Calculated properties

Task: estimate the DFT (PBE) result for C$_\text{N}$ (next to 3 Hf and 3 Ti) in Ti$_3$Hf$_2$N$_5$ (R-3m) (20% C-doped).
Answer: density of states within about 0.4 eV of the Fermi energy 0.351 states/eV per atom

Task: estimate the DFT (PBE) result for Pd$_\text{S}^{0}$ (site 3 of 3) in PdTa$_2$S$_6$ (C2/m) (calculated in a cell of 27 atoms).
Answer: density of states within about 0.4 eV of the Fermi energy 0.144 states/eV per atom